Simulation summary

| crystal | space group | functional | unscreened Drude plasma energy [eV] | lowest plasmon energy [eV] | LSPR quality factor −ε′/ε″ (λ = 633 nm) | solar absorptance at zero transmittance [%] | luminous transmittance T_lum for a 10 nm thin film [%] | mean imaginary part of the interband dielectric function from 800 to 2500 nm |
|---|---|---|---|---|---|---|---|---|
| ScNi4Cd | F-43m | r²SCAN | 3.84 | 7.97 | 0.73 | 36 | 31 | 57 |